When BaRe$_2$O$_7$ (No. 15) is calculated with r2SCAN, the formation energy is -2.1 eV per atom. When In$_2$NbO$_3$ (No. 63) is calculated with r2SCAN, the formation energy is -1.8 eV per atom. When InSiPS$_2$ (No. 186) is calculated with r²SCAN+rVV10, the formation energy is -0.5 eV per atom. We ran r2SCAN on Hf$_6$Ti$_{20}$FeC$_{27}$ (No. 225) and found that its formation energy is -0.9 eV per atom. We ran HSE06 on NaSrGd$_2$Y$_3$O$_5$Cl$_6$ (No. 8) and found that its formation energy is -2.9 eV per atom. When CSb7 (C2/m) is calculated with r²SCAN+rVV10, the formation energy is 0.1 eV per atom. When Mg$_3$NbO$_5$ (No. 1) is calculated with r2SCAN, the formation energy is -2.9 eV per atom. We ran r²SCAN+rVV10 on TiTe (No. 194) and found that its formation energy is -0.8 eV per atom. When Mo$_3$As$_5$ (No. 12) is calculated with r²SCAN+rVV10, the formation energy is -0.2 eV per atom. When Te$_2$SO$_3$ (No. 4) is calculated with r²SCAN+rVV10, the formation energy is -0.9 eV per atom. When Ti$_7$B$_3$ (No. 11) is calculated with r2SCAN, the formation energy is -0.5 eV per atom. We ran r2SCAN on InTi4N5 (I4/m) and found that its formation energy is -1.4 eV per atom. When Sc$_2$V$_3$Sb$_4$ (No. 139) is calculated with r²SCAN+rVV10, the formation energy is -0.3 eV per atom. When CaZnSe$_2$ (No. 62) is calculated with r2SCAN, the formation energy is -1.4 eV per atom. When LaAl3Te6 (I422) is calculated with r²SCAN+rVV10, the formation energy is -0.8 eV per atom. When Sc$_2$SnGe (No. 12) is calculated with r2SCAN, the formation energy is -0.8 eV per atom. When SrGaO (No. 129) is calculated with r2SCAN, the formation energy is -1.8 eV per atom. We ran r2SCAN on VMoCoAgZnSi (No. 2) and found that its formation energy is -0.2 eV per atom. We ran r²SCAN+U on YAlB$_2$O$_6$ (No. 19) and found that its formation energy is -3.2 eV per atom. Experiment gives MnF4 (phase not stated) a formation enthalpy of -1108 kJ/mol (298 K). We ran r²SCAN+U on MnF4 (Cmce) and found that its formation energy is -2.4 eV per atom. When Cr$_2$Sn$_2$S$_5$ (No. 2) is calculated with r²SCAN+rVV10, the formation energy is -0.7 eV per atom. When Ga2B3 (P-1) is calculated with r2SCAN, the formation energy is 0.1 eV per atom. We ran r²SCAN+rVV10 on Al$_2$HfTe$_5$ (No. 12) and found that its formation energy is -0.7 eV per atom. We ran r²SCAN+U on Al$_2$VO$_4$ (No. 12) and found that its formation energy is -3.0 eV per atom. When LaYHfSe$_5$ (No. 19) is calculated with r²SCAN+rVV10, the formation energy is -2.0 eV per atom. When TiMnH (No. 129) is calculated with r2SCAN, the formation energy is -0.3 eV per atom. We ran r²SCAN+U+rVV10 on MnSnVO6 (P21/c) and found that its formation energy is -2.1 eV per atom. We ran r2SCAN on Zr5C4Sb (Pmma) (no spin) and found that its formation energy is -0.8 eV per atom. We ran r2SCAN on Cs$_4$WS$_5$ (No. 11) and found that its formation energy is -1.2 eV per atom. When Cs$_2$LaF$_5$ (No. 62) is calculated with PBE0, the formation energy is -3.6 eV per atom. When Ti$_5$VCrBi (No. 160) is calculated with r2SCAN, the formation energy is 0.0 eV per atom. When BaBe2(BO3)F3 (P6322) is calculated with r²SCAN+rVV10, the formation energy is -3.4 eV per atom.